DFT (r2SCAN) predicts that an O atom (bonded to 1 In and 3 Ga; 2.99 Å from the defect) at an O vacancy (charge +2; the missing O was bonded to 1 In, 2 Ga and 1 Zn; nearest metals Ga at 2.2 Å, Ga at 2.2 Å, In at 2.3 Å, Zn at 2.7 Å and In at 3.3 Å) in amorphous InGaZnO4 (a-InGaZnO4) (remark: such values missed their lab check; a learned potential made the glass) has a quadrupole coupling C_Q of ¹⁷O of 2.99 MHz and a field-gradient asymmetry η of 0.17.
HSE06-D3(BJ)//r2SCAN+rVV10 predicts that the etch step (*O)3Si(NH2) + HF(g) + NH3(g) → (*O)2SiF(NH2) + *OH + NH3(g) (HF breaking the Si-O back bond, with NH3 as the proton's relay) on α-cristobalite SiO2(101) with 4.9 NH2 per nm² (1.63 nm² cell) (remark: r2SCAN+rVV10 missed its lab check on barriers; a better way to the gas may need less; the surface is metastable, as it has a lower form) has an overall barrier (largest rise from any state to a later one, desorption included) of 1.42 eV.